First-principles data

- Tl3La2NpTe6 (C2/m): r2SCAN+rVV10 shifted to the HSE06 gap theoretical onset above band gap 0.42 eV, onset of direct absorption at 10 per μm 2.22 eV, direct absorption at 589 nm 8.7 per μm, efficiency of an ideal solar cell 0.5 μm thick by direct absorption 20.8 %
- PaHTeSe (No. 160): r2SCAN shifted to the HSE06 gap with spin–orbit coupling theoretical onset above band gap 0.38 eV, onset of direct absorption at 10 per μm 1.97 eV, direct absorption at 589 nm 25 per μm, efficiency of an ideal solar cell 0.5 μm thick by direct absorption 20.3 %
- Mg3Ti2VN6 (No. 2): r2SCAN shifted to the HSE06 gap theoretical onset above band gap 0.07 eV, onset of direct absorption at 10 per μm 1.46 eV, direct absorption at 589 nm 8.4 per μm, efficiency of an ideal solar cell 0.5 μm thick by direct absorption 30.7 %
- thortveitite-type manganese(II) pyrovanadate: r2SCAN+U shifted to the HSE06 gap theoretical onset above band gap 0.07 eV, onset of direct absorption at 10 per μm 2.32 eV, direct absorption at 589 nm 0.00 per μm, efficiency of an ideal solar cell 0.5 μm thick by direct absorption 17.2 %
- CrTiO3 (No. 1): r2SCAN+U shifted to the HSE06 gap theoretical onset above band gap 0.05 eV, onset of direct absorption at 10 per μm 2.23 eV, direct absorption at 589 nm 0.00 per μm, efficiency of an ideal solar cell 0.5 μm thick by direct absorption 19.0 %
- Li2NiCl5 (No. 63): r2SCAN+U+rVV10 shifted to the HSE06 gap theoretical onset above band gap 0.09 eV, onset of direct absorption at 10 per μm 1.41 eV, direct absorption at 589 nm 23 per μm, efficiency of an ideal solar cell 0.5 μm thick by direct absorption 29.8 %
- KSbTeSe (No. 156): r2SCAN+rVV10 shifted to the HSE06 gap theoretical onset above band gap 0.57 eV, onset of direct absorption at 10 per μm 1.97 eV, direct absorption at 589 nm 18 per μm, efficiency of an ideal solar cell 0.5 μm thick by direct absorption 16.5 %
- KTlSe3 (No. 36): r2SCAN+rVV10 shifted to the HSE06 gap theoretical onset above band gap 0.07 eV, onset of direct absorption at 10 per μm 1.78 eV, direct absorption at 589 nm 17 per μm, efficiency of an ideal solar cell 0.5 μm thick by direct absorption 28.8 %